Na2LuAgI6 (Fm-3m, No. 225) by PET-OMAD-S+D3(BJ) (machine-learned potential) -> ΔHf -1.08 eV/atom
TiPtS4 (P2/m, No. 10) by PBE (remark: doubtful: it includes the strain energy of another functional's geometry) -> ΔHf -0.78 eV/atom
LuTaSe4 (P-4m2, No. 115) by PBE -> ΔHf -0.85 eV/atom
AlB3P4 (Imm2, No. 44) by PET-OMAD-S (machine-learned potential) (remark: doubtful: it includes the strain energy of another functional's geometry) -> ΔHf 0.25 eV/atom
CaCuHfO4 (I4mm) by PBEsol -> ΔHf -2.45 eV/atom
Fe5SiC (Cmcm) by PBE -> ΔHf -0.16 eV/atom
LiLaZrTiO6 (P2/m, No. 10) by MACE-MPA-0 (machine-learned potential) -> ΔHf -3.17 eV/atom
SbBAs2 (P-3m1, No. 164) by PBE+D2 (remark: doubtful: it includes the strain energy of another functional's geometry) -> ΔHf 0.29 eV/atom
Sr2TiBiO6 (P4/mmm, No. 123) by TPSS (remark: doubtful: it includes the strain energy of another functional's geometry) -> ΔHf -2.42 eV/atom
CsPbBr3 (I4/mcm) by MACE-MPA-0 (machine-learned potential) -> ΔHf -1.47 eV/atom
LaPt3B (P6/mmm) by PBE -> ΔHf -0.69 eV/atom
tetragonal Ag2HgI4 by revPBE+D3(BJ) -> ΔHf -0.51 eV/atom
Cu3TaSe4 (P-43m) by PET-OMAD-S (machine-learned potential) -> ΔHf -0.48 eV/atom
Ga6AlP3As4 (R3m, No. 160) by PET-OMat-S (machine-learned potential) -> ΔHf -0.38 eV/atom
YCrGe2 (Cmcm, No. 63) by PBEsol -> ΔHf -0.32 eV/atom
Y3Sc4N7 (R-3m, No. 166), R-3m ordered phase, 29% dissimilar pairs by r2SCAN -> ΔHf -2.04 eV/atom
Ho2Y2Ni9Ge5 (R-3m, No. 166) by PBE -> ΔHf -0.56 eV/atom
NaTaSO2 (P4/mmm, No. 123) by PBE (remark: doubtful: it includes the strain energy of another functional's geometry) -> ΔHf -2.04 eV/atom
Sr2Ni5Cd5 (P-6m2, No. 187) by SevenNet-l3i5 (machine-learned potential) -> ΔHf -0.09 eV/atom
GeHfCSn (P3m1, No. 156) by MACE-MPA-0 (machine-learned potential) -> ΔHf 0.46 eV/atom
Fe3PdPt3Ni5 (Pmmm, No. 47) by revPBE (remark: doubtful: it includes the strain energy of another functional's geometry) -> ΔHf -0.10 eV/atom
Hg5ZnP2BiAs (Amm2, No. 38) by PET-MAD-S 1.6 (machine-learned potential) -> ΔHf 0.17 eV/atom
ThCr2Si2-type BaPd2As2, initial space group I4/mmm by PBE -> ΔHf -0.80 eV/atom
Mg3ZnO4 (Cmmm, No. 65) by MACE-MPA-0 (machine-learned potential) -> ΔHf -2.49 eV/atom